Computed values

## monoclinic HfO2 (space group P21/c), Mg on Hf's site next to a vacancy of O, on the O site with 3 Hf neighbours at a mean 2.08 Å, net spin 0 μB at charge 0 and 1 μB at charge -1, in a metastable form at charge 0
hybrid DFT (HSE06) results
remark: the host also self-traps holes; such values missed their lab check
emission bandwidth at 0 K for hole capture by a center of charge -1: 0.52 eV